| Formula | Space group | System | Method | Remark | Result |
|---|---|---|---|---|---|
| shorted metal-ferroelectric-metal structure of Pca2_1 Hf0.5Zr0.5O2(001) with Ta-terminated TaN(111) as top and bottom electrodes | - | 6 cation planes thick, ordered alloy, rock-salt TaN strained to fit the film, abrupt single-domain model, polarization counted from cubic fluorite | TASK on r²SCAN+rVV10 geometries | not checked against measurements; the film is so thin that its interfaces distort its middle; an electrode reconstructed | out-of-plane electric field in the film (negative when opposite to the polarization) 5.4 MV/cm |
| rutile GeO2 | P42/mnm, tetragonal | Va(Ge), charge -2, spin 1, about Ci symmetry | DD-PBE0 on HSE06 geometries | - | net unpaired spin on all germanium atoms combined -0.04 electrons; net unpaired spin on all oxygen atoms combined 2.04 electrons |
| reduced-density amorphous InGaZnO4 (ρ = 4.75 g cm⁻³) | - | O atom (bonded to 2 In, 1 Ga and 1 Zn at 1.89 to 2.23 Å), defect-free, quenched sample 8 | r²SCAN with semicore states | such values missed their lab check; a learned potential made the glass | ¹⁷O C_Q -1.51 MHz |
| aluminum–iron neutral-atom pair in isolation | - | lowest electronic state found, relative to the separate atoms | scalar-relativistic ωB97M-V | not checked against measurements | interaction potential at an internuclear distance of 0.45 Å 927.4 eV; interaction potential at an internuclear distance of 0.5 Å 683.8 eV; interaction potential at an internuclear distance of 0.6 Å 398.2 eV; interaction potential at an internuclear distance of 0.7 Å 246.6 eV; interaction potential at an internuclear distance of 0.8 Å 152.7 eV; interaction potential at an internuclear distance of 0.9 Å 92.57 eV |
| khatyrkite (Al2Cu) | - | Va(Cu) | r2SCAN | not checked against measurements | Ω_rel -5.9 Å³; dE_f/dε for biaxial strain in the (001) plane, tension positive 47 meV/%; dE_f/dε (uniaxial stress ∥ [100], tensile ε > 0) 15 meV/% |
| α-cristobalite SiO2(101) slab bearing 4.9 single silanols (≡Si-OH) per square nanometer of surface | - | band of the O-H stretch of OH bonded to Si (the higher in wavenumber of 2 such; one mode per cell) at the reacting site after the step O-Hf(C5H5)(NMe2)2* → O-HfH(C5H5)(NMe2)* + MeN=CH2 (earlier: HfCp(NMe2)3 binds at O-H and loses NMe2 as HNMe2), 1.6 nm² cell | r²SCAN+rVV10 | such values missed their lab check in r2SCAN+rVV10; the product may have lower forms | vibrational frequency in the harmonic approximation 3541 1/cm; anharmonic wavenumber estimated from a Morse potential 3305 1/cm; harmonic wavenumber after deuteration (H → D) 2581 1/cm |
| polar orthorhombic (Pca21) Hf0.5Zr0.5O2 with S on 3.12% of the anion sites | - | stress-free, one quasi-random Hf16Zr16O62S2 cell | PBEsol | - | mean static k value at fixed strain 25.1; long-axis (a) static dielectric constant, strain-clamped 22.6; εb at fixed strain (static) 27.2; clamped static relative permittivity along the polar axis c 25.5 |
| Al-for-Ti substitution in a monoclinic ZrO2(010) stack with TiN(001) electrodes on both sides and 5.5 extra O per nm² | - | 1.0 Å from the electrode's outer plane at interface 1, at a site bonded to 5 N + 1 O, 9.2×10¹³ per cm² | LAK | one site in one model; the defect moves or rebonds away from this site; not checked against measurements | defect formation energy, Fermi level at that of the electrode, fcc Al and hcp Ti references 1.50 eV |
| wurtzite Al0.75Sc0.25N with 4.17% Ca and 4.17% Zr on the cation sublattice | - | stress-free, one quasi-random Al32Sc12Zr2Ca2N48 cell | r²SCAN+rVV10 | this method missed its lab check | εxx^∞ (x ⊥ c) 5.01; ε∞,∥ 5.23 |
| sublimation 1/2 Al2(C5H9O2)2(C4H9)4(s) → AlC13H27O2(g) (C5H9O2 has SMILES [O-]CC1CCCO1, C4H9 has SMILES [CH2-]C(C)C) | - | molecular crystal, space group P-1, 1 formula unit per primitive cell | r²SCAN+rVV10//rev-vdW-DF2 | the same calculation in rev-vdW-DF2 missed its lab check on differences between like compounds | static energy of sublimation ΔE_sub, phonons and molecular vibrations excluded 180.2 kJ mol⁻¹; sublimation enthalpy at 298 K from the static energy with a −2RT correction 175.2 kJ mol⁻¹ |
| SiC | P63mc, hexagonal | recoil event initiated on the carbon sublattice, 4H polytype, on one of the polytype's inequivalent sites, bonded to 4 Si, 192-atom cell at 0 K, kicked about 3° off [11-20], 36° from pointing at a bonded neighbour, on a line that passes 0.2 Å from the C atom 3.1 Å ahead, one trajectory after a recoil of 20.6 eV | PBEsol on r²SCAN geometries | not checked against measurements | total formation energy of the relaxed residual defects 9.52 eV |
| SiBr4 adsorbed on a bare TiSi2 (C54) (001) slab | - | coverage 0.64 per nm², intact | optB88-vdW | not checked against measurements; partly dissociated, with a bond stretched by over 18%; the thin slab distorts; the surface is metastable, as it has a lower form; at best metastable, as a reacted form is lower in r2SCAN+rVV10 | adsorption energy E_ads (negative = exothermic) -3.21 eV |
| TiN (100), bare | - | reaction Mo(MeCp)(CO)2(NO) → O* + C8H7MoNO2* (Mo(MeCp)(CO)2(NO) = dicarbonyl(methylcyclopentadienyl)(nitrosyl)molybdenum) at a full inhibitor layer of butanethiol (bound by BuSH → C4H9S* + ½ H2; 5.6 per nm²), less one molecule per cell,, 1.78 nm² cell, gas at 10 Pa | transition-state theory on optB88-vdW//r²SCAN+rVV10 | not checked against measurements; an unconfirmed saddle; the product can fall back, so it assumes a further step that takes 1 s; the reference layer relaxed to a lower form; with estimated vibrations | lg(r_net / s⁻¹) per site, competing pathways excluded, T = 150 °C -18.4; lg(r_net / s⁻¹) per site, competing pathways excluded, T = 250 °C -16.2; lg(r_net / s⁻¹) per site, competing pathways excluded, T = 350 °C -16.1 |
| bare GaN(11-20) surface | - | reaction Al(CH3)3(g) → Al(CH3)2* + CH3* (dissociative adsorption; Al(CH3)2 goes to the N atom and CH3 to the Ga atom) at two bonded surface atoms (bare Ga and bare N), 1.14 nm² cell | r²SCAN+rVV10 | - | ZPE shift of the initial-state adsorption energy (before reaction) 0.09 eV |
| Si30C10O55H30 supercell representing OSG (SiCOH) with 1 terminal methyl per 3 Si | - | one N2 molecule | r²SCAN+rVV10 | not checked against measurements; the glass is a bond-switching model; in some cells what the saddle joins is unconfirmed, or the top is approximate, as no saddle converged, or the barrier is only a lower bound for its path | median permeation barrier over 5 cells (highest point on the lowest-barrier path through the glass, relative to the free gas) 0.40 eV; zero-point-corrected permeation barrier (maximum along the most favorable pathway through the glass, referenced to the isolated gas-phase species, median of 5 simulation cells) 0.44 eV |
| amorphous Ta2O5 with 4.7 OH per nm² | - | reaction C4H12NOSi* + H* → C4H13NOSi at a full inhibitor layer of bis(dimethylamino)dimethylsilane (bound by SiMe2(NMe2)2 + H* → SiC4H12N* + C2H7N; 3.1 per nm²), 1.27 nm² cell | HSE06-D3(BJ)//r²SCAN+rVV10 | r2SCAN+rVV10 missed its lab check on layers' densities and losses; one patch of a glass that a learned potential made; the slab has a lower form | activation barrier 0.62 eV; reaction energy before product desorption 0.60 eV; reaction energy with products at infinite separation 2.26 eV; energy required to desorb the gaseous product 1.67 eV |